First-principles data

Task: estimate the PBEsol result for HAlO2 [R3m].
Answer: lattice parameter a 2.861 Å, unit-cell parameter c 13.13 Å, density 3.210 g/cm³ and mean NN distance 1.366 Å
In the lab, HAlO2 (diaspore, Pnma) shows a density of 3.39 g/cm³ (natural, about 1.6% SiO2 and 1.4% Fe2O3).

Task: estimate the MACE-MPA-0+D3(BJ) (machine-learned potential) result for Zn2SnGe2O8 [C2/m].
Answer: Hill shear modulus 36.88 GPa, Hill Young's modulus E_H 101.5 GPa, largest normal-mode wavenumber at the simulation cell's Brillouin-zone center 675.8 1/cm, Voigt-Reuss-Hill Poisson ratio ν_VRH 0.376, longitudinal wave velocity of the polycrystalline aggregate 5.602 km/s and v_t (polycrystal) 2.498 km/s

Task: estimate the HSE06 result for CsRbS2 [Imm2].
Answer: calculated minimum direct energy gap 3.003 eV

Q: What does r2SCAN give for CuSnF6 [P-1]?
A: The min. optical phonon freq. at Γ (imag. as negative) is 110.4 1/cm.